Crystal  Space group  Theory  Result
AlCd2NaF8  Cmmm  r²SCAN  electron density of states mass 0.55 m_e; effective density of conduction states at 300 K 1e+19 per cm³; distance to the next conduction band 3.16 eV; hole mass 5.2 m_e; hole density of states mass 13 m_e; effective density of valence states at 300 K 1.2e+21 per cm³
MnCoCa3O6  C2/c  r2SCAN+U  electron density of states mass 4.0 m_e; effective density of conduction states at 300 K 2e+20 per cm³; distance to the next conduction band of its spin 0.00 eV; distance to the conduction bottom of the other spin 0.31 eV; hole mass 3.3 m_e; hole density of states mass 2.5 m_e
Au6K4S5  P-62c  r2SCAN+rVV10  electron density of states mass 0.34 m_e; effective density of conduction states at 300 K 4.9e+18 per cm³; distance to the next conduction band 1.37 eV; hole mass 3.7 m_e; hole density of states mass 6.3 m_e; effective density of valence states at 300 K 4e+20 per cm³
PbAg2K2F6  C2/m  r²SCAN  electron density of states mass 1.6 m_e; effective density of conduction states at 300 K 5.1e+19 per cm³; distance to the next conduction band 1.67 eV; hole mass 2.9 m_e; hole density of states mass 5.7 m_e; effective density of valence states at 300 K 3.4e+20 per cm³